Computed values

the gas-phase dissociative ionization e⁻ + Ge(hmds)(OH) → Ge(OH) + hmds⁺ (rearranged) + 2 e⁻, hmds: bis(trimethylsilyl)amido by PBE0-D3(BJ)//ωB97X-D3(BJ) (remark: not checked against measurements) -> Eth (thermochemical, 0 K) 9.43 eV
process e⁻ + TaCl4(Me-amd)(g) → TaCl4⁺(g) + Me-amd(g) + 2 e⁻, Me-amd: N,N'-dimethylacetamidinato by ωB97M-V//ωB97X-D3(BJ) (remark: not checked against measurements) -> Eth (thermochemical, 0 K) 11.26 eV
dissociative (e,2e) ionization of gas-phase Cr(CO)4(N2) to N2⁺ and neutral Cr(CO)4 by ωB97M-V//ωB97X-D3(BJ) -> Eth (thermochemical, 0 K) 16.75 eV
dipolar dissociation (DD) channel e⁻ + Co(CF3)(CO)3 → [CF3]⁻ + [Co(CO)3]⁺ + e⁻ (gas phase) by ωB97M-V//ωB97X-D3(BJ) (remark: not checked against measurements; far from the other functionals; a ground state's spin is unsure) -> Eth (thermochemical, 0 K) 7.10 eV
gas-phase dissociative electron attachment e⁻ + MnCp(CO)2(NCMe) → MnCp(CO)(NCMe)⁻ (rearranged) + CO, NCMe: acetonitrile by ωB97M-V//ωB97X-D3(BJ) (remark: not checked against measurements; the double hybrid and the other functionals disagree; a ground state's spin is unsure; spin-contaminated) -> Eth (thermochemical, 0 K) 0.51 eV
gas-phase ion-pair formation e⁻ + MoO2(NEtMe) → MoO(NEtMe)⁺ + O⁻ + e⁻ by CCSD(T)//ωB97X-D3(BJ) (remark: not checked against measurements; some of this molecule's thresholds have a large triples correction) -> Eth (thermochemical, 0 K) 12.52 eV
the gas-phase dissociative electron attachment e⁻ + VCl3(NEt2) → VCl2(NEt2)⁻ + Cl by PBE0-D3(BJ)//ωB97X-D3(BJ) (remark: not checked against measurements) -> Eth (thermochemical, 0 K) 1.56 eV
gas-phase reaction Ru(allyl)Cl(CO) + e⁻ → RuCl(CO)⁻ + allyl cation + e⁻ by CCSD(T)//ωB97X-D3(BJ) (remark: not checked against measurements; some of this molecule's thresholds have a large triples correction) -> Eth (thermochemical, 0 K) 9.05 eV